* gas-phase bond cleavage in RuBr2⁻ yielding RuBr + Br⁻: ωB97M-V//ωB97X-D3(BJ) (remark: not checked against measurements) dissociation energy D_0 2.76 eV
* fragmentation of gaseous GaHBr⁺ to GaH⁺ and a neutral Br atom: ωB97M-V//ωB97X-D3(BJ) (remark: not checked against measurements) dissociation energy D_0 3.31 eV
* gas-phase dissociation Se(NMe2)(OH)⁻ → Se(NMe2)⁻ + OH: ωB97M-V//ωB97X-D3(BJ) (remark: not checked against measurements) dissociation energy D_0 1.38 eV
* the gas-phase dissociation BBr3(thf)⁺ → BBr2(thf)⁺ + Br, thf: tetrahydrofuran: ωB97M-V//ωB97X-D3(BJ) (remark: not checked against measurements) dissociation energy D_0 0.18 eV
* gas-phase dissociation Mg(tBu)Cl⁺ → MgCl + tBu⁺: ωB97M-V//ωB97X-D3(BJ) (remark: not checked against measurements) dissociation energy D_0 1.03 eV
* gas-phase dissociation AlH(vinyl)⁺ → Al(vinyl)⁺ + H: ωB97M-V//ωB97X-D3(BJ) (remark: not checked against measurements) dissociation energy D_0 3.13 eV
* IF2 + F⁺ dissociation channel of isolated IF3⁺: ωB97M-V//ωB97X-D3(BJ) (remark: not checked against measurements) dissociation energy D_0 9.30 eV
* splitting of the free ScCl⁺ molecular ion into a singly charged scandium cation and a neutral chlorine atom: ωB97M-V//ωB97X-D3(BJ) (remark: not checked against measurements) dissociation energy D_0 4.52 eV